First-principles data

[PET-OMat-S (machine-learned potential)] moissanite-6H (SiC): structural energy difference relative to the R3m form = -0.21 meV/atom
[PET-MAD-S 1.6 (machine-learned potential)] GeSb2S4 [R-3m] (remark: doubtful: it includes the strain energy of another functional's geometry): structural energy difference relative to the R3m form = 148.7 meV/atom
[PBE] MoS2 [R-3m] (remark: doubtful: it includes the strain energy of another functional's geometry): structural energy difference relative to the R3m form = 276.7 meV/atom
[PBE+D3(BJ)] SnGe [F-43m]: structural energy difference relative to the R3m form = -42.81 meV/atom